{"formula": "a single Ni adatom on Cu(110) under 1.5% of biaxial tension", "xc": "transition-state theory on r2SCAN+rVV10", "remark": "not checked against measurements; the adatom is metastable, as it's lower once it enters or rearranges the surface; the prefactor is assumed, and may be tenfold off", "rate per path of exchange with a surface atom (25 °C) [s⁻¹]": 1.3e+06, "rate per path of exchange with a surface atom (100 °C) [s⁻¹]": 2.5e+07, "rate per path of exchange with a surface atom (250 °C) [s⁻¹]": 6.8e+08, "rate per path of exchange with a surface atom (400 °C) [s⁻¹]": 4.3e+09}
{"formula": "Al(CH3)3F* + WOF3* → Al(CH3)2F* + WO(CH3)F3* on W(110)", "xc": "r2SCAN+rVV10//rev-vdW-DF2", "remark": "the same calculation in rev-vdW-DF2 missed its lab check; a pose with a barely broken bond is lower; a lower path, on which other bonds change too, may exist; further bonds break past the saddle", "activation barrier from the separately adsorbed reactants [eV]": 1.60}
{"formula": "amorphous indium zinc oxide with an atomic In:Zn ratio of 1:3", "case": "undefected host, quenched structure no. 7", "xc": "HSE06 ΔSCF on r2SCAN geometries", "remark": "such values missed their lab check; a learned potential made the glass", "change in the mean binding-energy difference O 1s less In 3d (relative to crystalline In2O3) [eV]": -0.04, "change in the mean binding-energy difference O 1s less Zn 2p (relative to crystalline ZnO) [eV]": -0.43}
{"formula": "the reaction Cu(CH3N(CH2)CH2CH(CH3)O)(dmap)* → Cu(dmap)* + CH3N(CH2)CH2CH(CH3)O* on Al/Cu-terminated θ-CuAl2(101)", "case": "dmap: 1-dimethylamino-2-propoxide", "xc": "optB88-vdW//rev-vdW-DF2", "remark": "this method puts whole depositions too far uphill; the surface itself rearranges", "reaction energy (each species adsorbed separately) [eV]": -1.11}
{"formula": "In on Al's site near the interface of Al2O3 on As-terminated In0.5Ga0.5As(001)", "case": "5.1 Å into the amorphous Al2O3 from interface 1, the upper As-terminated (001) face of In0.5Ga0.5As against Al2O3, at a site bonded to 5 O, Fermi level at the VBM of In0.5Ga0.5As, against tetragonal In and fcc Al", "xc": "r²SCAN", "remark": "one site in one model; includes a wider rearrangement of the stack; not converged with the cell's size; not checked against measurements", "formation energy (charge -2) [eV]": 5.22}
{"formula": "Sn-O bond-breaking reaction in aqueous etching of Sn silicate by the F⁻ ion (cluster model SnF3-OSi(OH)3)", "case": "3 additional explicit waters, etchant concentration 1 mol/L, via initial coordination of the entering group to the metal", "xc": "ωB97M-V/C-PCM//B3LYP-D4", "remark": "this method missed its lab check; rough, as its top isn't a saddle; the metal has fewer neighbors than in many solids, so may react far more easily than its film; the metal may hold too few waters; ωB97M-V's barriers on metals are below measured ones; forms with a further bridge, which can be much lower, were left out", "Gibbs energy barrier at 25 °C (largest rise from the reactants or any minimum reached first) [kJ/mol]": 72.4, "log10 of the Eyring rate per bond in s⁻¹ (25 °C, 1 mol/L of etchant)": 0.1}
{"formula": "surface reaction N2H4(ads) + F(ads) → NH2NH(ads) + HF(ads) on Rh(111) bearing 9.9 preadsorbed F per nm²", "case": "lateral cell area: 1.01 nm²", "xc": "harmonic transition-state theory on RPBE//rev-vdW-DF2", "log10 of the forward rate constant in s⁻¹ (200 °C, per site at unit coverages)": 7.9, "log10 of the forward rate constant in s⁻¹ (300 °C, per site at unit coverages)": 8.8, "log10 of the forward rate constant in s⁻¹ (400 °C, per site at unit coverages)": 9.4}
{"formula": "layered hexagonal BeO doped with 41.7 cat% Zn, held flat", "case": "stress-free, Be28Zn20O48 SQS supercell, one configuration", "xc": "r2SCAN+rVV10", "remark": "not checked against measurements", "energy relative to the wurtzite phase [meV per formula unit]": 254.0}
{"formula": "interstitial B near the interface of Si4O5N2 on Si(001)", "case": "0.5 Å into the amorphous Si4O5N2 from interface 2, bonded to 1 O + 2 Si at charge +1, bonded to 1 N + 1 O + 1 Si at charge -1, Fermi level at the VBM of Si, against α-rhombohedral B", "xc": "HISS", "remark": "one site in one model; its depth differs with its charge; not checked against measurements", "formation energy (charge +1) [eV]": 1.16}
{"formula": "Cl-doped 2H-WSe2 (P63/mmc) with 2.08% of Se sites substituted (6.7×10²⁰ cm⁻³)", "case": "bulk layered material, ordered neutral dopants, lattice constants fixed at pristine r2SCAN+rVV10 values, SOC neglected", "xc": "r2SCAN on r2SCAN+rVV10 geometries", "remark": "the same calculation in HSE06 missed its lab check", "computed change in the band gap (undoped host with as many electrons in jellium) [eV]": -0.003}
{"formula": "Si(110) whose top-layer Si atoms each carry one H", "case": "etch step OH(g) → OH (on the site's own Si and its neighbour Si), with the surface's Si-Si parted (the first reaction of OH• near the Si-Si back bond of (*Si)(*SiH)2Si(OH)), A = 1.25 nm² per surface cell", "xc": "transition-state theory on rev-vdW-DF2//r2SCAN+rVV10", "remark": "r2SCAN+rVV10 missed its lab check on barriers; a barrierless path may exist; a lower path may exist; another bond may react more easily; semilocal DFT tends to lower or remove radicals' barriers", "log10 of the rate constant of crossing the barrier in s⁻¹ (from the start of the path, 25 °C)": 10.4, "log10 of the rate constant of crossing the barrier in s⁻¹ (from the start of the path, 250 °C)": 11.3, "log10 of the rate constant of crossing the barrier in s⁻¹ (from the start of the path, 600 °C)": 11.9}
{"formula": "Zn on Hf's site near the interface of amorphous HfO2 on amorphous InGaZnO4", "case": "0.5 Å into the amorphous HfO2 from interface 2, at a site bonded to 8 O, Fermi level at the VBM of amorphous InGaZnO4, against hcp Zn and hcp Hf", "xc": "HISS", "remark": "one site in one model; includes a wider rearrangement of the stack; not converged with the cell's size; a hybrid's energy for a metal is a doubtful reference; not checked against measurements", "formation energy (charge +2) [eV]": 6.12, "formation energy (charge +1) [eV]": 8.27}
{"formula": "(Sr_Hf, V_O) defect pair at the 180° domain wall parallel to (100) in the polar orthorhombic Pca2₁ phase of Hf0.5Zr0.5O2", "case": "tetragonal mode changes sign, polar-layer registry maintained, [001] cation ordering in alternating layers, defect charge 0, coordinates (0, 0, 0) and (0.25, -0.25, 0.25) referred to the paraelectric parent cell, 3-fold coordinated oxygen position, one complex in 51 Å² of wall", "xc": "r2SCAN+rVV10", "remark": "not checked against measurements", "size of its energy difference between the two domains [eV]": 0.008}
{"formula": "an extra C atom in amorphous Ta4N5", "case": "mean over cells, without zero-point energy", "xc": "RPBE on rescaled r2SCAN geometries", "remark": "not checked against measurements; a most stable site has a host atom moved to another place, and a lower one may have been missed; a cell of the glass isn't fully settled; a learned potential made the glass", "solution energy at the most stable site (per atom, from diamond) [eV]": -0.60}
{"formula": "ordered Mg0.5Zn0.5O", "sg": "Pmc2_1", "case": "Ba_Zn center, ordered alloy", "xc": "r²SCAN", "Bader charge of the Ba atom (defect charge 0) [e]": 1.45}
{"formula": "gas-phase protolysis Sc(Me-amd)Cp2 + HI → Sc(Me-amd)CpI + CpH", "case": "Me-amd: N,N'-dimethylacetamidinate", "xc": "transition-state theory with Eckart tunneling on PBE0-D3(BJ)//ωB97X-D3(BJ)", "remark": "the same calculation in ωB97M-V missed its lab check on rates", "log10 of the rate constant in cm³ molecule⁻¹ s⁻¹ (100 °C, high-pressure limit)": -17.5, "log10 of the rate constant in cm³ molecule⁻¹ s⁻¹ (200 °C, high-pressure limit)": -16.9, "log10 of the rate constant in cm³ molecule⁻¹ s⁻¹ (300 °C, high-pressure limit)": -16.4, "log10 of the rate constant in cm³ molecule⁻¹ s⁻¹ (400 °C, high-pressure limit)": -16.1}
{"formula": "thermal ALD of CoSi2 on Co/Si-terminated CoSi2(110) from Co2(CO)8, then SiH2I2", "case": "doses: 10 Pa for 2 s then 100 Pa for 10 s, with 5 s purges", "xc": "a mean-field microkinetic model on RPBE//rev-vdW-DF2 (worse than guessing on published processes)", "remark": "this model missed its lab check; growth from the precursor alone may be false; the model has no sink for the precursor's carbon, so any that stays limits growth; no growth of CoSi2; that may be false, as this functional puts deposition too far uphill", "net Co growth per cycle (100 °C) [atoms/nm²]": 0.029, "net Si growth per cycle (100 °C) [atoms/nm²]": 0.029}
{"formula": "zircon-type hafnium orthosilicate", "case": "vanadium incorporated on the hafnium sublattice, charge -2, spin 3/2, about C2v symmetry, nucleus: Hf with 8 O at 2.06 to 2.31 Å, 3.44 Å from the atom with the most spin, mean of 2 alike", "xc": "r2SCAN on HSE06 geometries", "net spin on the atom (in its Voronoi cell) [electrons]": 0.006}
{"formula": "SnS-type SnSe monolayer", "case": "at +4% strain along the zigzag axis with the other axis held, in a form that is relaxed from a start with the two planes slid opposite ways, and the metals close together between the chalcogens, on the polar form's lattice", "xc": "GGA-PBEsol", "remark": "not checked against measurements; the gap closes, so it's sensitive to the k-mesh; the polar form is unstable", "energy relative to the polar form [meV per 4-atom cell]": 378.67}
{"formula": "ruthenium metal", "sg": "P6_3/mmc", "case": "Al-N pair (Al on Ru's site and interstitial N), 96-atom host supercell", "xc": "r²SCAN", "remark": "not checked against measurements; the interaction reaches far, so further shells and periodic images may matter; only an order of magnitude, with no vibrational entropy", "log10 of the equilibrium pairing constant (the pairs' concentration over the product of the lone atoms', all per host atom, in dilute solution at 100 °C)": 6.3, "log10 of the equilibrium pairing constant (the pairs' concentration over the product of the lone atoms', all per host atom, in dilute solution at 400 °C)": 3.9}
{"formula": "amorphous indium magnesium oxide (In:Mg = 5:1 in atomic ratio) with interstitial hydrogen", "case": "S1 (145-atom structural model)", "xc": "HSE06 (relaxed in HSE06)", "remark": "a learned potential made the glass; not checked against measurements; the RPA puts such levels lower in energy", "transition level below conduction band (+1/-1, between each charge's most stable site, counting only the hydride at -1) [eV]": -1.16, "transition level below conduction band (+1/-1, between each charge's most stable site) [eV]": -0.79}
{"formula": "an extra Rh atom in amorphous Ga2O3", "case": "charge +3, Fermi level at mid-gap, mean over cells' lowest sites", "xc": "HSE06 on r2SCAN geometries", "remark": "not checked against measurements; a learned potential made the glass", "solution energy (against a free Rh atom) [eV]": -4.50}
{"formula": "ZrO2", "sg": "P42/nmc", "case": "tetragonal structure, in tension along [100], other stresses relaxed", "xc": "r²SCAN", "remark": "past the first instability in r2SCAN", "distance between the Zr-O neighbours that the load stretches most (at 2.5% tensile strain) [Å]": 2.439, "distance between the Zr-O neighbours that the load stretches most (at 5% tensile strain) [Å]": 2.487, "distance between the Zr-O neighbours that the load stretches most (at 7.5% tensile strain) [Å]": 2.545, "distance between the Zr-O neighbours that the load stretches most (at 10% tensile strain) [Å]": 2.611, "distance between the Zr-O neighbours that the load stretches most (at 12.5% tensile strain) [Å]": 2.694, "distance between the Zr-O neighbours that the load stretches most (at 15% tensile strain) [Å]": 2.801}
{"formula": "ordered Hf0.5Zr0.5O2", "sg": "Pc", "case": "nearest-neighbor La_Hf–W_Hf pair, polar orthorhombic phase, Hf and Zr in alternate (001) planes, charge -2, spin 3/2, about C1 symmetry, nucleus: Zr with 7 O at 2.05 to 2.31 Å, 3.46 Å from the atom with the most spin", "xc": "DD-PBE0 on HSE06 geometries", "remark": "not checked against measurements", "quadrupole coupling eQVzz/h of ⁹¹Zr [MHz]": -21.5}